According to r2SCAN+rVV10, PtIrCsSb2 [I-4m2] has a computed electronic band gap of 0.0 eV.
At the HSE06+D3 level, P-WCu2S4 shows a formation energy from the elements of -0.4 eV per atom.
When HfSi2 (Cmcm) is measured, the work function is 4.51 eV (298 K). At the r2SCAN level, the HfSi2(151) surface [Cmmm] shows a work function φ of 4.0 eV.
According to r2SCAN+rVV10, Sc2Rh3Bi [P4/mmm] has a net magnetic moment μ of 0.0 Bohr magnetons per atom.